amorphous SiO2 with 4.1 OH per nm², reaction O-H* + MoCl5 → O-MoCl4* + HCl at a full inhibitor layer of trimethoxy(propyl)silane (bound by Si(nPr)(OMe)3 + H* → SiC5H13O2* + CH4O; 2.8 per nm²), less one molecule per cell,, 1.45 nm² cell / r2SCAN+rVV10 (remark: not checked against measurements; one patch of a glass that a learned potential made; the slab has a lower form) / apparent barrier (transition state vs. separated reactants) -0.13 eV / transition-state energy relative to the adsorbed state 1.03 eV / increase in TS energy caused by the inhibitor, relative to the uninhibited surface, each at its best site 0.28 eV / reaction energy with the products still adsorbed, referenced to the separated reactants -0.34 eV / overall reaction energy, separated reactants to separated products -0.02 eV
the reaction H2* → 2 H* on Ru(0001) precovered with 1.3 dmpd per nm², 1.59 nm² cell, dmpd: 2,4-dimethylpentadienyl / harmonic transition-state theory on optB88-vdW//rev-vdW-DF2 (remark: the same calculation in rev-vdW-DF2 missed its lab check on clean surfaces' barriers) / base-10 logarithm of the forward reaction rate constant in s⁻¹ at 200 °C 11.5 / base-10 logarithm of the forward reaction rate constant in s⁻¹ at 300 °C 11.8 / base-10 logarithm of the forward reaction rate constant in s⁻¹ at 400 °C 12.0 / log10 of the reverse rate coefficient in s⁻¹ per surface site at 300 °C, for unit coverages of the reacting species 7.7 / log10 of the reactive sticking coefficient at 300 °C, neglecting site blocking by the layer 0.0
amorphous InGaZnO4 generated with a cooling rate of 270 K/ps, O atom (neighbours Ga at 1.85 Å (which has 5 O), Zn at 1.99 Å (3 O), In at 2.10 Å (6 O); 2.76 Å from the defect) at an O vacancy holding one H (charge +1; as H on metal; the missing O was bonded to 2 In and 2 Zn; nearest metals Zn at 1.8 Å, Zn at 1.8 Å, In at 2.6 Å, In at 2.7 Å and Ga at 2.8 Å) / r2SCAN meta-GGA (remark: such values missed their lab check; a learned potential made the glass) / C_Q (e²qQ/h) of ¹⁷O 2.74 MHz / η (EFG) 0.79
diamond cubic Si, interstitial manganese, charge 0, spin 3/2, about C3v symmetry, nucleus: Si with 4 Si at 2.32 to 2.38 Å and 1 Mn at 2.48 Å, 2.48 Å from the atom with the most spin / r2SCAN on HSE06 geometries / atomic spin population (Voronoi partitioning) 0.042 electrons
Mo(110) surface with a 1/2 ML (2×1) oxygen overlayer in threefold sites, N atom (bonded to O, and to 3 Mo of the surface) of intact adsorbed NO, adsorbed at a surface density of 0.89 × 10¹⁴ per cm² / PBEsol ΔSCF on r2SCAN+rVV10 geometries (remark: a bond of the surface opens) / N 1s core-level binding energy relative to EF (calibrated against one experimental peak) 398.52 eV
pristine (-111) facet of m-HfO2, O atom (in CHO2; bonded to C, and to Hf of the surface; one of 2 alike) of reacted HCOOH (split into CHO2 (on Hf) and H (on O)), adsorbed at a surface density of 0.76 × 10¹⁴ per cm² / r2SCAN on r2SCAN+rVV10 geometries (remark: other products may be lower) / ground-state q_Bader(O) -1.25 e / Bader charge on O in the core-hole state, including the charge of the hole -0.72 e / change in adsorbate Bader electron population from the ground state to the core-hole state (overestimates electron transfer) 0.21